Sm2OS2 in P2_1/c by r2SCAN shifted to the HSE06 gap => refractive index at long wavelengths 2.38, electronic permittivity 5.66, refractive index at 589 nm 2.49, birefringence at long wavelengths 0.068, birefringence at 589 nm 0.080, Abbe number 17
CsMoHP2O9 in P2_1/c by r2SCAN shifted to the HSE06 gap => refractive index at long wavelengths 1.68, electronic permittivity 2.83, refractive index at 589 nm 1.71, birefringence at long wavelengths 0.103, birefringence at 589 nm 0.109, Abbe number 36
C3H14Cl5N in Cc by r2SCAN+rVV10 shifted to the HSE06 gap => refractive index at long wavelengths 1.59, electronic permittivity 2.52, refractive index at 589 nm 1.60, birefringence at long wavelengths 0.013, birefringence at 589 nm 0.014, Abbe number 55
Cs2NiTe2 in Immm by r2SCAN+rVV10 shifted to the HSE06 gap => refractive index at long wavelengths 2.39, electronic permittivity 5.73, refractive index at 589 nm 2.66, birefringence at long wavelengths 0.590, birefringence at 589 nm 0.919, onset of direct absorption at 1 per μm 2.48 eV
La3AsO7 in Cmcm by r2SCAN shifted to the HSE06 gap => refractive index at long wavelengths 2.01, electronic permittivity 4.03, refractive index at 589 nm 2.05, birefringence at long wavelengths 0.037, birefringence at 589 nm 0.043, Abbe number 37
B1 magnesium telluride by r2SCAN shifted to the HSE06 gap+SOC => refractive index at long wavelengths 2.75, electronic permittivity 7.59, refractive index at 589 nm 3.01, onset of direct absorption at 1 per μm 2.89 eV, computed onset above band gap 2.09 eV, onset of direct absorption at 10 per μm 3.28 eV
Tl4Pm3BiS8 in R-3m by r2SCAN+rVV10 shifted to the HSE06 gap => refractive index at long wavelengths 2.80, electronic permittivity 7.82, refractive index at 589 nm 3.11, birefringence at long wavelengths 0.028, birefringence at 589 nm 0.030, onset of direct absorption at 1 per μm 2.49 eV
C3H5KN2O5 in Pnnm by r2SCAN+rVV10 shifted to the HSE06 gap => refractive index at long wavelengths 1.60, electronic permittivity 2.55, refractive index at 589 nm 1.62, birefringence at long wavelengths 0.312, birefringence at 589 nm 0.333, Abbe number 46
cubic cesium manganese fluoride in Pm-3m by r2SCAN+U shifted to the HSE06 gap => refractive index at long wavelengths 1.58, electronic permittivity 2.49, refractive index at 589 nm 1.59, Abbe number 74, onset of direct absorption at 1 per μm 6.93 eV, computed onset above band gap 0.85 eV [measured: CsMnF3 (phase not stated): refractive index = 1.527 (298 K, mean index)]
NaInThBr6 in P-31c by r2SCAN+rVV10 shifted to the HSE06 gap => refractive index at long wavelengths 1.90, electronic permittivity 3.60, refractive index at 589 nm 1.96, birefringence at long wavelengths 0.002, birefringence at 589 nm 0.001, Abbe number 19
C10H4ClNO2S2 in Pnma by r2SCAN+rVV10 shifted to the HSE06 gap => refractive index at long wavelengths 2.23, electronic permittivity 4.95, refractive index at 589 nm 2.73, birefringence at long wavelengths 0.386, birefringence at 589 nm 0.307, onset of direct absorption at 1 per μm 1.95 eV
lanthanum borogermanate in P3_1 by r2SCAN shifted to the HSE06 gap => refractive index at long wavelengths 1.80, electronic permittivity 3.25, refractive index at 589 nm 1.82, birefringence at long wavelengths 0.028, birefringence at 589 nm 0.028, Abbe number 56 [measured: LaGeBO5 (phase not stated): refractive index = 1.8201 (single crystal, at 589.3 nm, in the basal plane, 296 K, undoped)]
TbTmCF2 in P3m1 by r2SCAN shifted to the HSE06 gap => refractive index at long wavelengths 2.47, electronic permittivity 6.13, refractive index at 589 nm 3.12, birefringence at long wavelengths 0.252, birefringence at 589 nm 0.883, onset of direct absorption at 1 per μm 2.14 eV
KTl3U2Te6 in C2/m by r2SCAN+rVV10 shifted to the HSE06 gap => refractive index at long wavelengths 3.06, electronic permittivity 9.34, refractive index at 589 nm 2.98, birefringence at long wavelengths 0.405, birefringence at 589 nm 1.456, onset of direct absorption at 1 per μm 1.24 eV
BaIn2ZrF8 in P2/m by r2SCAN shifted to the HSE06 gap => refractive index at long wavelengths 1.75, electronic permittivity 3.05, refractive index at 589 nm 1.81, birefringence at long wavelengths 0.092, birefringence at 589 nm 0.136, Abbe number 16
triclinic (NH4)2Mo4O13 by r2SCAN+rVV10 shifted to the HSE06 gap => refractive index at long wavelengths 2.04, electronic permittivity 4.15, refractive index at 589 nm 2.10, birefringence at long wavelengths 0.043, birefringence at 589 nm 0.046, Abbe number 24